Simulation summary

Formula, Symmetry, Case, Theory, Static dielectric constant
layered hexagonal MoMgN₂, -, "+2% uniaxial strain along [0001], other dimensions held", r2SCAN, 15.6
BiLuSr₂O₆, C2/m, -, r2SCAN, 22.5
Li₅NaO₆, Cm, -, PBEsol, 11.1
La2LuAlS6, R3, -, PBEsol, 21.4